Relaxed structures from a DFT study of an O vacancy near the interface of amorphous Al2O3 on bixbyite In2O3(001)

They can include metastable forms and reference structures, such as a clean host or a free molecule. Learned potentials proposed many of the starting structures, and made any amorphous part.

A periodic cell (Al88In96O275, charge +2), relaxed in HSE06:
459
Lattice="10.1571 10.1571 0 -10.1571 10.1571 0 0 0 26.5713" pbc="T T T"
O -0.607 3.243 0.035
O -8.589 11.321 0.004
O -3.742 14.146 0.131
O -3.741 3.96 0.222
O 3.852 9.448 0.347
O 1.927 14.635 0.281
O 1.944 4.51 0.352
O -6.309 9.466 0.36
In -7.5 7.762 0.985
In 2.643 7.775 0.971
In 0.193 9.856 1.105
In -2.315 12.849 1.123
In 0.07 15.094 1.108
In 0.19 19.968 1.099
In -2.318 2.669 1.158
In 0.054 4.939 1.16
In 7.606 7.736 1.157
In -2.549 7.755 1.172
In 2.694 2.76 1.293
In -4.801 5.421 1.307
In 5.342 5.423 1.271
In -4.887 10.715 1.251
In 5.267 10.705 1.257
In 2.71 12.938 1.261
O -0.864 1.228 2.106
O -3.854 9.093 2.134
O 6.299 9.072 2.122
O -0.871 11.408 2.103
O 1.182 16.581 2.149
O 1.165 6.439 2.157
O -5.975 14.188 2.242
O -6.156 6.781 2.343
O 3.985 6.781 2.315
O 4.177 14.189 2.26
O -8.456 9.157 2.426
O 1.696 9.169 2.412
O -1.447 4.122 2.513
O -3.36 6.345 2.545
O -1.091 8.672 2.48
O -1.441 14.288 2.481
O -3.381 16.488 2.518
O -1.096 18.806 2.479
O -6.501 11.479 2.563
O 3.65 11.482 2.553
O -3.678 11.886 2.617
O 6.475 11.862 2.641
O 1.345 3.629 2.711
O 1.353 13.78 2.69
In 2.641 5.244 3.329
In -2.353 10.288 3.339
In 7.81 10.27 3.339
In 2.639 15.39 3.335
In -0.2 2.664 3.713
In -4.644 7.764 3.684
In 0.465 7.764 3.672
In 5.504 7.761 3.67
In -0.194 12.829 3.698
In 0.473 17.908 3.668
In -5.248 12.833 3.776
In 4.904 12.829 3.781
In -7.503 10.302 4.012
In 2.651 10.313 4.006
In -2.379 5.225 4.093
In -2.376 15.38 4.068
O 3.99 8.725 4.749
O 1.341 1.694 4.837
O -1.062 6.81 4.814
O -6.16 8.723 4.761
O 6.771 9.185 4.848
O 1.339 11.858 4.841
O -3.722 13.837 4.826
O 6.429 13.835 4.838
O -1.063 16.959 4.802
O 3.651 4.138 4.908
O 1.719 6.362 4.882
O -3.378 9.189 4.856
O -1.423 11.431 4.87
O 8.73 11.427 4.875
O 3.649 14.292 4.923
O 1.721 16.512 4.884
O -3.848 6.439 5.247
O 6.309 6.439 5.223
O -8.912 9.105 5.214
O 1.241 9.114 5.207
O -0.964 4.036 5.276
O -6.066 11.493 5.28
O 4.086 11.49 5.281
O -0.96 14.191 5.258
In 0.149 0.497 6.229
In -2.393 2.701 6.242
In 2.679 2.709 6.228
In 0.149 5.592 6.233
In -7.49 7.775 6.223
In -2.411 7.784 6.221
In 2.663 7.783 6.217
In 7.743 7.782 6.206
In -4.935 9.971 6.213
In 5.219 9.972 6.209
In 0.147 10.657 6.231
In -2.386 12.857 6.235
In 2.679 12.864 6.239
In -4.945 15.062 6.239
In 0.151 15.738 6.227
In 5.209 15.058 6.254
O 1.266 4.058 7.202
O -6.065 6.443 7.211
O 4.091 6.449 7.189
O -0.981 9.125 7.176
O -3.821 11.523 7.176
O 6.326 11.528 7.185
O 1.265 14.207 7.211
O -0.991 19.284 7.157
O -6.516 9.208 7.534
O 3.633 9.214 7.536
O -3.363 14.291 7.549
O -1.431 16.526 7.544
O -1.046 1.738 7.64
O -3.365 4.135 7.571
O -1.432 6.369 7.561
O 1.327 6.824 7.643
O -3.752 8.759 7.623
O 6.399 8.762 7.61
O 1.711 11.444 7.587
O -8.448 11.45 7.573
O -1.043 11.887 7.638
O 1.332 16.966 7.639
O -6.137 13.835 7.667
O 4.022 13.829 7.684
In 2.68 5.259 8.425
In -2.406 10.33 8.398
In 7.738 10.341 8.387
In 2.681 15.406 8.439
In -5.296 7.803 8.749
In 4.854 7.808 8.737
In -0.213 17.951 8.735
In 0.49 2.725 8.752
In -0.214 7.793 8.761
In -4.586 12.875 8.763
In 0.497 12.867 8.764
In 5.578 12.885 8.792
In -2.393 5.263 9.101
In -7.481 10.336 9.087
In 2.68 10.339 9.105
In -2.384 15.412 9.082
O -3.751 6.841 9.848
O 6.413 6.84 9.812
O 1.323 18.933 9.832
O -1.035 3.688 9.885
O 1.326 8.773 9.874
O -1.443 9.221 9.933
O 8.713 9.23 9.894
O -3.367 11.455 9.924
O 6.808 11.472 9.945
O -6.141 11.901 9.909
O 4.022 11.91 9.933
O -1.038 13.837 9.852
O 1.703 4.158 9.97
O 3.631 6.407 9.951
O 1.708 14.303 9.986
O 3.637 16.549 9.978
O 1.249 1.394 10.325
O -3.778 4.093 10.325
O -0.972 6.452 10.335
O -6.072 9.166 10.297
O 4.09 9.174 10.302
O -3.786 14.239 10.287
O -0.959 16.612 10.318
O 1.26 11.537 10.355
In 7.711 7.82 11.236
In 0.093 20.197 11.23
In 2.68 2.721 11.303
In -2.351 2.756 11.298
In 0.143 4.908 11.304
In -4.898 5.642 11.307
In 5.252 5.635 11.252
In -7.482 7.826 11.259
In -2.448 7.805 11.28
In 2.685 7.843 11.286
In 0.118 10.003 11.28
In -4.961 10.703 11.295
In 5.206 10.712 11.306
In -2.372 12.882 11.254
In 2.687 12.868 11.339
In 0.144 15.058 11.294
O -6.018 14.229 12.133
O -3.895 9.155 12.238
O 6.293 9.174 12.222
O 4.131 14.24 12.17
O -0.941 1.42 12.402
O 1.234 6.453 12.352
O -0.986 11.525 12.35
O 1.234 16.599 12.383
O -8.498 9.208 12.521
O -3.363 6.401 12.638
O -1.074 8.773 12.627
O 1.674 9.206 12.629
O -3.732 11.975 12.605
O 6.442 12.005 12.626
O -1.392 14.285 12.599
O -3.353 16.551 12.577
O -1.097 18.982 12.562
O 1.378 3.686 12.736
O -1.376 4.167 12.692
O -6.146 6.939 12.728
O 4.04 6.909 12.668
O -6.553 11.514 12.794
O 3.649 11.486 12.831
O 1.371 13.822 12.754
In 2.754 5.304 13.366
In -2.484 10.283 13.411
In 7.7 10.344 13.403
In 2.742 15.46 13.41
In 0.334 17.98 13.717
In 0.362 7.754 13.776
In -5.22 12.94 13.783
In 4.944 12.924 13.822
In 5.555 7.776 13.891
In -0.144 12.839 13.864
In -0.107 2.816 13.96
In -4.686 7.827 13.973
In -7.701 10.27 14.107
In -2.273 15.467 14.1
In -2.262 5.381 14.185
In 2.582 10.213 14.23
O 3.854 4.276 14.781
O 3.861 14.405 14.798
O -1.252 17.165 14.801
O -3.18 8.969 14.88
O 7.013 9.03 14.863
O -1.227 7.015 14.963
O 4.22 9.099 14.965
O -6.138 9.302 15.049
O 1.051 11.491 15.047
O -3.43 13.731 15.028
O -3.375 3.678 15.107
O 1.275 1.607 15.182
O 6.155 6.172 15.231
O 2.192 6.287 15.241
O -1.497 11.224 15.186
O 8.77 11.417 15.209
O -4.42 11.467 15.174
O 5.885 11.503 15.198
O 0.894 19.357 15.158
O -4.079 6.238 15.298
O -0.871 14.206 15.274
O -0.709 4.233 15.426
O 1.139 8.87 15.38
O 2.236 16.431 15.366
Al -2.914 12.142 15.736
Al 7.327 12.273 15.795
Al 8.034 8.108 15.893
Al -2.175 8.131 16.015
Al 4.834 10.383 16.012
Al -0.014 0.284 16.074
Al -0.005 10.27 16.103
Al -5.467 10.494 16.155
O 3.383 11.361 16.198
Al -4.122 14.888 16.187
Al -4.126 4.813 16.265
Al 3.168 5.006 16.269
O 1.585 13.918 16.271
Al 3.056 14.965 16.28
O 1.728 3.984 16.617
Al 1.814 7.417 16.58
Al 0.027 14.767 16.636
Al 1.914 12.191 16.661
Al 1.932 2.194 16.844
Al 0.169 4.854 16.811
O 9.111 9.135 16.913
O -6.543 11.759 16.892
Al 1.574 17.085 16.874
O -0.942 8.999 16.984
O -5.488 14.294 17.102
O 4.652 14.266 17.125
O -0.054 16.466 17.096
O 0.363 6.552 17.324
O 7.046 7.66 17.316
O -2.671 15.01 17.341
O -2.704 4.986 17.431
O -3.159 7.713 17.43
O 3.213 6.324 17.538
O -4.529 9.847 17.459
O 5.637 10.054 17.534
O 0.638 11.238 17.512
O -2.852 12.154 17.515
O 0.697 1.066 17.561
O 7.385 12.318 17.576
O 2.597 15.905 17.783
O 1.649 8.679 17.853
O 1.346 18.493 17.947
Al -2.111 13.577 18.271
O -0.359 13.99 18.251
Al -2.546 16.493 18.277
Al -2.132 3.603 18.433
O -0.367 4.046 18.429
Al -2.614 6.431 18.438
Al 5.922 8.53 18.428
O 2.458 12.932 18.425
Al -6.065 13.114 18.358
Al -0.398 18.503 18.393
Al -0.02 8.052 18.474
Al -4.553 8.241 18.525
Al 4.178 13.348 18.548
O 2.322 2.76 18.721
O -6.231 7.727 18.712
Al -3.749 10.898 18.663
Al 6.598 11.089 18.717
Al 4.19 6.254 19.06
O 4.291 8.137 19.065
O 6.075 6.333 19.188
Al 0.813 10.877 19.245
Al -7.666 8.56 19.267
Al 2.646 8.749 19.281
Al -9.207 10.986 19.318
Al 1.11 13.724 19.324
O -5.076 11.959 19.385
O 5.058 11.998 19.393
Al 3.23 16.224 19.439
O -1.334 17.22 19.396
O 4.307 4.437 19.503
O -3.993 6.645 19.452
O -1.275 6.985 19.46
O 6.949 9.461 19.506
Al 1.063 3.686 19.551
O -0.354 9.551 19.613
O -7.552 10.259 19.715
O 2.524 10.466 19.734
O -3.06 13.854 19.676
O 4.291 14.678 19.68
O -0.314 19.805 19.651
O -3.214 3.941 19.756
O -4.411 9.472 19.809
O -2.564 11.213 20.015
O 1.549 7.669 20.103
O 7.747 11.641 20.107
O 0.29 12.346 20.174
O 0.321 2.215 20.279
O 1.89 14.96 20.322
O 2.031 17.406 20.312
Al -3.963 15.207 20.45
Al -5.699 10.463 20.536
O 1.835 4.924 20.578
Al -4.255 5.314 20.601
Al 8.291 9.888 20.679
Al -1.687 9.857 20.781
Al 3.951 11.177 20.767
Al -3.713 12.568 20.851
Al 6.484 12.751 20.948
O 4.144 6.288 21.028
Al 3.687 4.428 21.183
O -5.929 6.209 21.232
Al -1.699 6.81 21.226
Al -1.546 16.982 21.226
Al 1.425 6.501 21.346
Al 3.688 14.367 21.448
O 3.114 12.612 21.544
Al -0.927 2.273 21.6
Al -0.807 12.461 21.64
O -2.765 15.812 21.584
O -2.315 8.44 21.727
O 5.543 11.372 21.747
O -4.652 14.102 21.664
Al 1.668 16.284 21.697
O -2.934 5.731 21.772
O 7.901 8.392 21.771
O -6.37 9.333 21.827
O 3.723 9.46 21.754
O -4.697 11.344 21.772
O 5.443 14.096 21.815
O -0.215 6.188 21.983
O -2.413 12.991 22.042
O -0.102 16.276 22.006
O -2.409 2.983 22.147
Al 3.99 7.686 22.14
O -0.866 10.728 22.082
O 9.165 10.708 22.081
O 3.051 3.185 22.152
Al -6.16 7.609 22.28
O 0.134 3.413 22.562
O 0.182 13.574 22.556
O 2.384 7.207 22.733
O 2.523 14.808 22.746
O -8.647 11.06 22.898
Al 1.866 13.022 22.874
O 2.39 17.461 22.91
Al 1.693 2.69 22.984
O 1.545 11.151 23.004
Al -3.248 4.249 23.128
Al -3.254 14.307 23.054
Al -7.176 10.111 23.185
Al 2.986 10.16 23.191
Al -3.239 8.326 23.341
Al 6.939 8.301 23.324
Al 0.01 0.043 23.44
Al -0.232 4.997 23.364
O 5.22 7.702 23.411
Al -0.221 15.134 23.424
O -4.924 7.703 23.541
Al 0.091 10.242 23.483
Al -4.455 11.34 23.496
Al 5.748 11.351 23.498
O 0.138 8.55 23.937
O -3.25 10.041 23.974
O 6.907 10.015 23.986
O 0.095 18.699 23.966
O 4.138 11.051 24.146
O -4.013 12.888 24.145
O -1.763 14.804 24.123
O -4.047 15.534 24.087
O -1.73 4.735 24.171
O -4.039 5.388 24.226
O -6.045 11.028 24.156
O 6.151 12.895 24.196
O 0.978 5.782 24.429
O -2.198 7.441 24.421
O -2.218 17.524 24.407
Al 1.77 7.645 24.493
O 2.533 9.286 24.594
O -7.698 9.357 24.648
O 1.674 13.296 24.642
O 0.842 16.014 24.583
Al 1.744 17.853 24.582
O 1.619 3.151 24.681
O -0.649 1.043 24.814
O -0.65 11.216 24.806
Al 4.823 6.304 24.863
Al -5.33 6.335 24.965
O 4.075 4.546 25.218
Al -2.656 5.873 25.249
Al 2.322 15.014 25.182
Al -2.698 15.952 25.215
Al 2.32 4.869 25.283
O 3.133 6.764 25.413
Al -0.707 7.833 25.418
Al -2.232 10.528 25.382
Al 7.923 10.492 25.396
O 4.105 14.739 25.355
Al -0.726 17.91 25.407
O 3.127 16.961 25.487
Al 0.476 12.418 25.615
Al -4.926 13.396 25.57
Al 5.254 13.409 25.623
Al 0.433 2.252 25.663
Al -6.957 10.615 25.767
Al 3.218 10.598 25.75
O 5.999 6.673 26.247
O -4.113 6.721 26.326
O 0.903 8.032 26.282
O 8.599 9.126 26.317
O -1.527 9.185 26.33
O 0.867 18.221 26.336
O 4.194 12.136 26.445
O -5.977 12.156 26.439
O -1.356 6.381 26.527
O -3.24 11.336 26.506
O 1.578 11.288 26.529
O 6.935 11.309 26.532
O -1.397 16.485 26.522
O -0.595 13.38 26.567

A periodic cell (Al88In96O275, charge +1, net moment 1 μB), relaxed in HSE06:
459
Lattice="10.1571 10.1571 0 -10.1571 10.1571 0 0 0 26.5713" pbc="T T T"
O -8.599 11.292 0.03
O -0.635 3.226 0.057
O -3.76 3.96 0.203
O -3.66 14.146 0.173
O 1.942 4.566 0.323
O 3.842 9.447 0.341
O -6.303 9.462 0.349
O 1.935 14.63 0.253
In -7.493 7.76 0.966
In 2.628 7.764 0.968
In 0.056 4.947 1.126
In 0.198 9.855 1.094
In -2.285 12.834 1.143
In 0.078 15.09 1.089
In 0.192 19.961 1.108
In -2.341 2.672 1.167
In 5.309 5.407 1.223
In 7.596 7.725 1.153
In -2.549 7.756 1.167
In 2.706 12.934 1.243
In 2.699 2.801 1.253
In -4.804 5.427 1.295
In -4.892 10.712 1.261
In 5.261 10.698 1.252
O -0.871 1.22 2.117
O -3.856 9.087 2.135
O 6.297 9.072 2.13
O -0.859 11.402 2.115
O 1.188 16.572 2.142
O 1.153 6.443 2.166
O 4.176 14.189 2.249
O -6.157 6.782 2.339
O 3.975 6.776 2.3
O -5.975 14.185 2.253
O -8.452 9.143 2.431
O 1.693 9.172 2.413
O -1.447 4.124 2.511
O -3.363 6.343 2.539
O -1.094 8.672 2.482
O 3.646 11.481 2.548
O -1.416 14.286 2.492
O -3.402 16.471 2.513
O -1.098 18.793 2.482
O -6.51 11.489 2.557
O -3.675 11.874 2.631
O 6.468 11.859 2.644
O 1.347 3.628 2.694
O 1.364 13.773 2.68
In 2.635 5.24 3.323
In -2.349 10.282 3.344
In 7.808 10.262 3.339
In 2.641 15.387 3.327
In -0.198 2.661 3.7
In 5.503 7.743 3.662
In -4.645 7.76 3.682
In 0.461 7.764 3.674
In -0.184 12.832 3.703
In 0.475 17.898 3.663
In -5.254 12.83 3.774
In 4.899 12.827 3.775
In -7.505 10.305 4.003
In 2.654 10.306 4.003
In -2.376 5.221 4.087
In -2.382 15.375 4.059
O 3.994 8.713 4.748
O 1.338 1.694 4.843
O -1.061 6.806 4.818
O -6.16 8.722 4.763
O 1.343 11.854 4.844
O -3.724 13.829 4.831
O 6.429 13.83 4.834
O -1.062 16.953 4.805
O 3.645 4.135 4.915
O 1.72 6.355 4.887
O -3.378 9.184 4.86
O 6.775 9.174 4.853
O -1.418 11.427 4.875
O 8.731 11.42 4.877
O 3.648 14.286 4.918
O 1.72 16.506 4.884
O -3.846 6.434 5.244
O 6.309 6.431 5.23
O -8.912 9.103 5.215
O 1.247 9.109 5.212
O -0.959 4.029 5.274
O -6.069 11.487 5.283
O 4.088 11.481 5.279
O -0.963 14.188 5.264
In 0.148 0.491 6.231
In -2.388 2.691 6.238
In 2.678 2.703 6.233
In 0.153 5.582 6.234
In -7.492 7.774 6.221
In -2.41 7.778 6.222
In 2.669 7.771 6.219
In 7.746 7.772 6.211
In -4.937 9.967 6.216
In 5.225 9.96 6.208
In 0.149 10.652 6.231
In -2.387 12.852 6.237
In 2.682 12.858 6.238
In -4.946 15.052 6.242
In 5.212 15.052 6.248
In 0.148 15.737 6.23
O 1.267 4.048 7.216
O -6.066 6.438 7.2
O 4.094 6.437 7.2
O -0.979 9.119 7.177
O -3.821 11.517 7.184
O 6.333 11.515 7.183
O 1.266 14.205 7.21
O -0.983 19.275 7.174
O -6.519 9.202 7.547
O 3.64 9.201 7.539
O -1.042 1.726 7.644
O -3.362 4.125 7.563
O -1.426 6.364 7.56
O 1.334 6.814 7.649
O -3.753 8.755 7.626
O 6.405 8.751 7.619
O -8.445 11.439 7.589
O 1.714 11.438 7.588
O -1.042 11.883 7.642
O -3.365 14.283 7.559
O -1.429 16.521 7.553
O 1.331 16.971 7.647
O -6.136 13.821 7.677
O 4.024 13.822 7.679
In 2.683 5.244 8.439
In -2.405 10.325 8.402
In 7.749 10.325 8.399
In 2.681 15.403 8.437
In 4.862 7.795 8.748
In 0.498 2.705 8.767
In -5.297 7.794 8.751
In -0.206 7.787 8.761
In -4.586 12.866 8.776
In 0.497 12.862 8.764
In 5.577 12.867 8.779
In -0.208 17.947 8.758
In -2.385 5.25 9.094
In -7.478 10.328 9.107
In 2.683 10.326 9.104
In -2.39 15.409 9.09
O -3.741 6.829 9.834
O 6.416 6.831 9.832
O -1.032 3.675 9.877
O 1.332 8.764 9.884
O -1.431 9.215 9.929
O 8.727 9.222 9.925
O -3.363 11.449 9.934
O 6.8 11.454 9.936
O -6.138 11.894 9.936
O 4.021 11.894 9.929
O -1.04 13.83 9.862
O 1.328 18.925 9.887
O 1.714 4.132 9.989
O 3.638 6.389 9.963
O 1.71 14.29 9.98
O 3.636 16.549 9.963
O -3.78 4.075 10.306
O -0.96 6.438 10.331
O -6.07 9.16 10.313
O 4.092 9.16 10.31
O -3.788 14.229 10.301
O -0.963 16.6 10.323
O 1.258 1.373 10.357
O 1.26 11.526 10.352
In -2.361 2.729 11.28
In 2.684 2.693 11.346
In 0.152 4.892 11.306
In -4.901 5.62 11.277
In 5.256 5.617 11.275
In -7.472 7.832 11.295
In -2.428 7.794 11.271
In 2.69 7.829 11.293
In 7.729 7.807 11.265
In 0.125 10.003 11.29
In -4.955 10.694 11.315
In 5.205 10.702 11.314
In -2.37 12.878 11.27
In 2.685 12.85 11.336
In 0.142 15.049 11.292
In 0.121 20.169 11.294
O -3.863 9.143 12.216
O 6.299 9.158 12.221
O -6.015 14.205 12.173
O 4.137 14.212 12.159
O 1.25 6.436 12.347
O 1.24 16.598 12.339
O -0.968 1.39 12.382
O -0.976 11.534 12.361
O -3.348 6.374 12.606
O -1.055 8.774 12.626
O 1.686 9.2 12.647
O -3.73 11.968 12.623
O 6.43 11.992 12.619
O -1.396 14.285 12.624
O -3.348 16.54 12.591
O -1.06 18.948 12.622
O -1.378 4.133 12.655
O -6.125 6.889 12.681
O 4.039 6.89 12.679
O -8.472 9.206 12.656
O 1.364 13.819 12.742
O 1.382 3.665 12.768
O 3.637 11.484 12.837
O -6.534 11.481 12.851
In 2.76 5.283 13.387
In -2.472 10.29 13.406
In 7.683 10.314 13.419
In 2.737 15.441 13.372
In 0.397 7.753 13.777
In -5.222 12.898 13.836
In 4.937 12.926 13.831
In 0.399 17.928 13.771
In -0.145 2.747 13.926
In -4.639 7.762 13.92
In 5.537 7.762 13.909
In -0.158 12.892 13.895
In -2.27 15.48 14.132
In -2.259 5.328 14.156
In -7.595 10.234 14.278
In 2.58 10.23 14.252
O 3.932 4.325 14.825
O 3.846 14.437 14.801
O -1.222 17.154 14.844
O -1.218 6.99 14.881
O -3.17 8.97 14.859
O 6.996 8.98 14.864
O -5.994 9.075 14.986
O 4.193 9.082 14.976
O -3.427 13.726 15.047
O 1.084 1.434 15.103
O -3.401 3.615 15.088
O 1.072 11.563 15.056
O 6.149 6.169 15.24
O 2.14 6.268 15.238
O -1.469 11.282 15.177
O 8.699 11.301 15.202
O -4.364 11.418 15.209
O 5.836 11.463 15.177
O 2.133 16.442 15.242
O -4.017 6.183 15.261
O -0.808 14.324 15.31
O -0.763 4.171 15.373
O 1.134 8.898 15.413
O 1.1 19.073 15.429
Al -2.895 12.16 15.759
Al 7.29 12.202 15.788
Al -2.169 8.077 15.932
Al 8.018 8.082 15.915
Al 4.812 10.355 16.036
Al -0.006 0.188 16.097
Al -5.386 10.314 16.092
Al -0.004 10.334 16.066
O 3.362 11.344 16.239
Al -4.17 14.881 16.185
Al -4.111 4.769 16.253
Al 3.115 4.969 16.284
O -6.806 11.341 16.314
Al 3.06 15.093 16.269
O 1.608 14.026 16.394
O 1.677 3.898 16.472
Al 1.737 7.353 16.62
Al 0.123 4.793 16.747
Al 1.924 12.25 16.698
Al 0.062 14.938 16.691
Al 1.653 17.454 16.653
Al 1.927 2.104 16.758
O -1.006 9.057 16.89
O -1.022 19.228 16.914
O -5.512 14.232 17.146
O 4.65 14.269 17.115
O 0.216 6.521 17.226
O 0.093 16.665 17.19
O 7.057 7.636 17.331
O -2.724 15.034 17.345
O -2.671 4.909 17.404
O -3.094 7.628 17.36
O 5.676 10.014 17.511
O 0.639 11.243 17.507
O -2.821 12.211 17.529
O 0.64 1.087 17.55
O 3.083 6.267 17.558
O -4.582 9.899 17.581
O 7.368 12.271 17.561
O 2.833 16.268 17.631
O 1.487 8.571 17.962
O 1.439 18.641 18.013
Al -0.26 8.144 18.312
O -0.392 14.1 18.28
Al -0.324 18.279 18.34
Al -2.113 3.527 18.424
O -0.337 3.987 18.383
Al -2.563 6.353 18.399
Al 5.917 8.469 18.448
O 2.462 12.933 18.444
Al -2.151 13.649 18.353
Al -2.678 16.466 18.357
Al 4.182 13.355 18.54
O 2.441 2.793 18.554
Al -4.311 8.304 18.572
Al -5.994 13.363 18.59
Al -3.61 10.972 18.678
Al 6.572 11.045 18.714
O 4.241 8.232 18.935
O -6.015 7.969 18.968
Al 3.861 6.43 19.226
O 5.966 6.495 19.234
Al 0.758 10.874 19.247
Al -7.569 8.666 19.323
Al 2.625 8.773 19.264
Al -9.38 10.851 19.282
Al 1.096 13.744 19.313
O -3.917 6.614 19.43
O -1.24 6.976 19.429
O -5.102 11.971 19.372
O 5.03 11.975 19.371
Al 3.317 16.329 19.391
O -1.38 17.113 19.417
Al 1.115 3.592 19.472
O -3.339 9.42 19.584
O 6.874 9.441 19.555
O -0.401 9.531 19.588
O -0.401 19.678 19.617
O -3.196 3.913 19.735
O 4.226 4.607 19.652
O -7.675 10.375 19.741
O -3.212 14.062 19.678
O 4.302 14.708 19.652
O 2.455 10.445 19.763
O -2.426 11.601 20.031
O 2.249 7.272 20.087
O 7.744 11.613 20.072
O 0.296 12.359 20.137
O 0.329 2.169 20.223
O 1.886 15.036 20.209
O 2.101 17.46 20.297
O 1.851 4.745 20.627
Al -4.219 5.303 20.587
Al -1.916 9.841 20.64
Al -4.165 15.416 20.565
Al 8.265 9.851 20.667
Al -6.143 11.018 20.712
Al 3.953 11.182 20.762
Al -3.688 12.709 20.877
Al 6.523 12.734 20.94
O -5.878 6.224 21.22
O 4.367 6.294 21.232
Al -1.68 6.819 21.214
Al -1.585 16.958 21.24
Al 3.693 4.493 21.433
Al 1.513 6.371 21.383
Al 3.706 14.388 21.419
Al -0.918 12.424 21.522
O 3.11 12.625 21.514
Al -0.851 2.275 21.619
Al 1.665 16.304 21.634
O -2.877 5.686 21.746
O -4.623 11.366 21.73
O 5.551 11.383 21.738
O -4.723 14.084 21.718
O -2.853 15.856 21.675
O -2.303 8.397 21.787
O 7.894 8.388 21.788
O -6.377 9.432 21.764
O 3.729 9.492 21.77
O 5.463 14.089 21.791
O -0.164 6.191 21.937
O -0.976 10.694 21.993
O 9.214 10.698 22.047
O -0.108 16.273 21.975
O -2.362 2.968 22.131
O -2.428 13.098 22.082
Al -6.163 7.67 22.21
Al 3.994 7.731 22.219
O 0.125 13.547 22.466
O 0.189 3.422 22.573
O 2.36 7.255 22.728
O 2.473 14.82 22.652
Al 1.804 13.022 22.79
O 2.929 4.154 22.949
O 1.485 11.142 22.946
O -8.619 11.18 22.948
O 2.399 17.487 22.865
Al 1.789 2.84 23.084
Al -3.219 4.25 23.103
Al -3.243 14.365 23.09
Al -7.171 10.168 23.171
Al 2.941 10.194 23.182
Al -3.236 8.327 23.345
Al 6.946 8.311 23.342
Al 0.037 0.084 23.441
Al -0.212 5.016 23.363
Al -0.002 10.246 23.391
Al -0.205 15.108 23.381
O -4.938 7.727 23.502
O 5.224 7.756 23.498
Al -4.425 11.365 23.48
Al 5.734 11.355 23.49
O 0.121 8.573 23.934
O -3.26 10.047 23.982
O 6.904 10.031 23.987
O 0.117 18.731 23.96
O -6.033 11.081 24.133
O 4.108 11.087 24.127
O -1.741 14.839 24.135
O -4.051 15.549 24.144
O -1.717 4.742 24.157
O -4.028 5.397 24.193
O -4.01 12.909 24.169
O 6.163 12.896 24.181
O -2.21 7.447 24.446
O -2.198 17.543 24.42
O 0.942 5.824 24.46
Al 1.756 7.656 24.476
O 0.854 16.022 24.542
Al 1.763 17.864 24.543
O 2.535 9.295 24.583
O -7.674 9.376 24.62
O 1.625 13.316 24.57
O -0.666 1.044 24.816
O 1.595 3.12 24.8
O -0.679 11.22 24.763
Al -5.334 6.34 24.917
Al 4.851 6.354 24.915
Al 2.306 15.013 25.149
Al 2.38 4.854 25.209
Al -2.658 5.871 25.242
Al -2.664 15.972 25.235
O 4.088 14.732 25.273
O 3.137 6.77 25.352
Al -0.705 7.837 25.41
Al -2.239 10.532 25.382
Al 7.916 10.489 25.401
Al -0.701 17.928 25.404
O 4.175 4.606 25.531
O 3.133 16.97 25.462
Al 0.463 12.409 25.566
Al -4.861 13.392 25.637
Al 5.241 13.414 25.592
Al 0.403 2.219 25.705
Al 3.213 10.596 25.736
Al -6.951 10.622 25.763
O -4.129 6.712 26.306
O 6.049 6.723 26.282
O 0.901 8.056 26.289
O 8.611 9.131 26.325
O -1.526 9.192 26.334
O 0.889 18.23 26.322
O -5.963 12.144 26.448
O 4.193 12.139 26.435
O -1.361 6.379 26.532
O -3.241 11.341 26.515
O 1.576 11.299 26.497
O 6.929 11.299 26.542
O -1.362 16.493 26.529
O -0.576 13.359 26.567
